The (110) surface of Ag4CuZn5 [P4/mmm] (8.3 Å film) was studied in vdW-DF-C09 (remark: doubtful: it includes the strain energy of another functional's geometry), where its specific surface energy equals 1.58 J/m^2.